Calculated properties

- adlayer of N(CH3)2 on Al/Cu-terminated η2-CuAl(001) (axes b < c < a), A = 1.23 nm²: optB88-vdW//rev-vdW-DF2 (remark: not checked against measurements) Ē_f per adsorbate (θ = 0.8 nm⁻², zero of energy: CH4(g), NH3(g), H2(g)) 0.58 eV, Ē_f per adsorbate (θ = 1.6 nm⁻², zero of energy: CH4(g), NH3(g), H2(g)) 0.57 eV, Ē_f per adsorbate (θ = 5.7 nm⁻², zero of energy: CH4(g), NH3(g), H2(g)) 1.25 eV